Simulation summary

Formula & Space group & System & Theory & Result & observed \\
\hline
CuReO4 (copper(I) perrhenate) & Fd-3m, No. 227 & - & LAK & electron band mass 2.75 m_0 & - \\
SrC2N2S2 & C2/c & -3% biaxial strain in the (001) plane, other dimensions held & r²SCAN & theoretical smallest direct gap 4.187 eV & - \\
InB6P2Sb5 & R3m & - & LDA & cell volume per atom 17.6 Å³ per atom & - \\
MgSiO3 (magnesium metasilicate) & R3c, No. 161 & +1.2% biaxial strain in the (0001) plane & PBE0@PBE & theoretical smallest direct gap 7.481 eV & unstrained MgSiO3 (enstatite, Pbca): band gap = 8.8 eV (300 K, normal-incidence specular reflectance) \\
CuAu-ordered InGaP2 & P-4m2 & +1.5% uniaxial strain along [110] & PET-OMat-S (machine-learned potential) & cell volume per atom 23.7 Å³ per atom & - \\
Zn2Sn3O8 & C2/m & at 4.5 GPa & PBE+D3(BJ) & electron band mass 0.21 m_0 & - \\
FeBi2ScO6 & R3, No. 146 & -2% biaxial strain in the (0001) plane & PBE & relative change in the (0001) interplanar spacing 1.497 % & - \\
SnGe7 & Cm, No. 8 & +2% biaxial strain in the (001) plane & PBEsol & cell volume per atom 24.8 Å³ per atom & - \\
CdPbSSe & Pmm2, No. 25 & - & PBE & electronic density of states near the Fermi level (within about 0.2 eV) 0.050 states/eV per atom & - \\
In2Li2SeS3 & C2, No. 5 & - & r2SCAN+D3(BJ)-ATM & enthalpy of formation -1.15 eV/atom & - \\
HfGeO4 (hafnium germanate) & P-42_1m, No. 113 & - & HSE06+D3(BJ) & theoretical energy band gap 4.39 eV & - \\
Mo2Sn2S7Se & P3m1, No. 156 & +1% uniaxial strain along [11-20] & PBE+D3(BJ) & electronic density of states near the Fermi level (within about 0.4 eV) 0.189 states/eV per atom; strain energy Es 0.831 meV/atom; tension-positive uniaxial stress 1.395 GPa & - \\
LaLuO3 (lanthanum lutetium oxide) & P3m1, No. 156 & -0.75% biaxial strain in the (0001) plane & PBEsol & lattice parameter a 3.701 angstrom; cell length c 5.905 angstrom; D_calc 8.578 g/cm3; mean nearest-neighbour (NN) spacing 2.253 angstrom; minimum distance from Lu to its nearest neighbors 2.127 angstrom; longest Lu–X distance (X = first-shell neighbor) 2.169 angstrom & - \\
Al2PAs & R3m, No. 160 & - & RPBE & hole effective mass mh* harmonically averaged over directions 0.287 m_0 & - \\
spinel nickel cobalt sulfide & - & - & RPBE & enthalpy of formation -0.44 eV/atom & - \\
Cd3HgS2Te2 & P3m1, No. 156 & - & PET-OMat-S (machine-learned potential) & bulk modulus 40 GPa & - \\